First-principles data

amorphous Al94Zr6 oxynitride with 12% N
functional: r²SCAN+rVV10
remark: a learned potential made the glass
k_min(300 K) in the Cahill-Pohl model: 1.4 W/m·K
high-temperature k_min from the Cahill model: 1.9 W/m·K
longitudinal speed of sound: 8.06 km s⁻¹
transverse sound velocity: 4.38 km s⁻¹